With r2SCAN+rVV10, we obtain for the reaction [C4H12NSi]* + Ru(chd)(CO)3 → [C4H12NSi]Ru(chd)(CO)2* + CO (Ru(chd)(CO)3 = tricarbonyl(1,3-cyclohexadiene)ruthenium) at a full inhibitor layer of bis(dimethylamino)dimethylsilane (bound by SiMe2(NMe2)2 + H* → SiC4H12N* + C2H7N; 2.1 per nm²) on a-SiO₂ with an OH site density of 4.1 sites/nm² (in-plane cell area 1.45 nm²) (remark: not checked against measurements; an unconfirmed saddle; one patch of a glass that a learned potential made; the slab has a lower form) a transition-state energy (relative to the separated reactants) of 1.22 eV and an activation barrier (from the adsorbed state) of 1.96 eV.